First-principles data

Within transition-state theory on HSE06-D3(BJ)//r²SCAN+rVV10, the reaction O-H* + GeCl4 → O-GeCl3* + HCl on methylated amorphous SiO2 (a model of SiOCH), with 2.8 Si-CH3 and 1.4 OH per nm² (1.45 nm² cell, gas at 10 Pa) (remark: not checked against measurements; one patch of a glass that a learned potential made; the slab may have a lower form) is found to have a Arrhenius activation energy of desorption of the gaseous product (250 °C) of 0.23 eV and a log10 of the rate constant of desorption of the gaseous product in s⁻¹ (250 °C) of 12.1.